Simulation summary

formula; symmetry; functional; remark; result
SrAgSF; P4/nmm; r2SCAN+rVV10; -; bulk modulus B 68 GPa
Ni5MnO6; C2/m; r2SCAN+U; the magnetic order is undecided; "largest atom-resolved magnetic moment 4.18 Bohr magnetons; magnetisation μ_0M 0.00 T; energy advantage of parallel spin alignment over the best alternative arrangement -97 meV per magnetic atom"
strontium silver vanadium oxide SrAgVO₄; P2₁/c; the study of doping limits (r2SCAN, against HSE06's band edges); -; E_CBM − E_pin for n-type doping 2.09 eV
FMgSbSr; R3̄m; r2SCAN+rVV10; -; "ρ_calc 4.19 g/cm^3; energy relative to the most stable decomposition products 96 meV per atom; cohesive energy per atom 3.95 eV per atom"
calcium lead fluoride Ca₂PbF₆; P3̄m1; r2SCAN+rVV10; -; bulk modulus B 87 GPa
niobium thallium telluride Nb₅Tl₂Te₂; I4/mmm; PBEsol; -; bulk modulus B 59 GPa
barium molybdenum oxide Ba₂MoO₅; Pnma; r2SCAN+U; -; bulk modulus B 85 GPa
Ca-Rh-Al compound CaRhAl; Pnma; r2SCAN; -; "ρ_calc 4.87 g/cm^3; energy relative to the most stable decomposition products 75 meV per atom; cohesive energy per atom 4.41 eV per atom; N(E_F) 0.48 per eV per atom"